{"formula": "KRhSSe", "sg": "R3m, no. 160", "xc": "LDA", "volume per atom [Å³ per atom]": 20.4}
{"formula": "CoInSn4", "sg": "P4/mmm", "xc": "r2SCAN", "D_calc [g/cm^3]": 7.306, "average distance from each atom to its closest neighbor [Å]": 2.772, "lattice constant a [Å]": 4.477, "c lattice constant [Å]": 7.356, "average In-site bond length (8 nearest neighbors) [Å]": 3.111}
{"formula": "zinc-blende ZnS", "case": "uniaxial strain ε = +2% along [110]", "xc": "WC", "strain energy [meV per atom]": 2.192, "σ_uniaxial (tensile > 0) [GPa]": 1.692}
{"formula": "V5Cr", "sg": "P4/mmm, no. 123", "case": "lattice parameters set to Ta5Cr values", "xc": "PBEsol", "remark": "doubtful", "total magnetic moment per atom [Bohr magnetons per atom]": 0.00}
{"formula": "HfNbC2", "sg": "Pmmn", "xc": "PBEsol+DMFT", "largest long-lived d-shell local moment in the paramagnetic state [Bohr magnetons]": 0.072, "instantaneous d-shell moment (maximum over sites) [Bohr magnetons]": 1.647, "quasiparticle mass enhancement factor m*/mb": 1.036}
{"formula": "K2MgPbTe4", "sg": "I-42m, no. 121", "xc": "r2SCAN", "directionally averaged hole effective mass (harmonic mean) [mₑ]": 0.648}
{"formula": "Ag2GeCdCl6", "sg": "R3", "xc": "r2SCAN", "remark": "without LO-TO splitting", "highest optical phonon frequency at Γ [cm⁻¹]": 253}
{"formula": "ZrAgAl", "sg": "I4mm, no. 107", "xc": "PBEsol", "remark": "without LO-TO splitting", "highest optical phonon frequency at Γ [cm⁻¹]": 280}
{"formula": "Rb2InBiI6", "sg": "R3", "xc": "DSH", "calculated min. direct gap [eV]": 1.318}
{"formula": "Ba2Ra4As3I3", "sg": "P-1", "xc": "r2SCAN+SOC", "remark": "doubtful: it includes the strain energy of another functional's geometry", "E_form [eV per atom]": -1.73}
{"formula": "BaSrBiSbO6", "sg": "Cm, no. 8", "xc": "r2SCAN+D3(BJ)-ATM", "remark": "without LO-TO splitting", "highest optical phonon frequency at Γ [cm⁻¹]": 685}
{"formula": "ZnAlPO", "sg": "Pca21, no. 29", "xc": "HSE06", "calculated energy band gap [eV]": 2.26}